Pu7O12 (R-3)
functional: DFT (r2SCAN)
volume magnetization μ_0M: 1.30 T
degree of spin polarisation at the Fermi energy: 100 %

NiCoSb2S2 (P21)
functional: DFT (r2SCAN)
volume magnetization μ_0M: 0.11 T
degree of spin polarisation at the Fermi energy: 99 %

nickel(III) phosphate (NiPO4) (Cmcm)
functional: r2SCAN+U
volume magnetization μ_0M: 0.49 T
degree of spin polarisation at the Fermi energy: -32 %

Sr2TiNbO6 (C2/m)
functional: r2SCAN+U
volume magnetization μ_0M: 0.044 T
degree of spin polarisation at the Fermi energy: 9 %